Calculated properties

[binary-encounter-Bethe (BEB) theory on Hartree-Fock orbitals with an ωB97M-V threshold] gaseous AlCl(NH3), name: amminechloroaluminium (remark: not checked against measurements): σ_ion (total, electron impact, 8 eV) = 0.0963 Å², σ_ion (total, electron impact, 10 eV) = 0.936 Å², σ_ion (total, electron impact, 12 eV) = 1.73 Å², σ_ion (total, electron impact, 15 eV) = 3.33 Å², σ_ion (total, electron impact, 20 eV) = 5.56 Å², σ_ion (total, electron impact, 30 eV) = 8.30 Å²